Calculated properties

| Crystal | Space group | System | Method | Remark | Lowest principal value of the elastic dipole (positive if it expands the crystal) (charge -1, Fermi level at the valence band top) [eV] | Middle principal value of the elastic dipole (positive if it expands the crystal) (charge -1, Fermi level at the valence band top) [eV] | Highest principal value of the elastic dipole (positive if it expands the crystal) (charge -1, Fermi level at the valence band top) [eV] |
|---|---|---|---|---|---|---|---|
| monoclinic HfO₂ | P2₁/c | pair made of a magnesium-for-hafnium substitution and lithium at an interstitial site, lowest-energy configuration for each charge state | hybrid DFT (HSE06) | not checked against measurements | -3.2 | -0.1 | 6.7 |